Simulation summary

| Crystal | Symmetry | Method | GaAl5As4Sb2–GaAl5P4Sb2 mixing energy (P3m1 endmembers as reference) [meV/atom] |
|---|---|---|---|
| Ga2Al10As7PSb4 | Cm | PBEsol | 3.897 |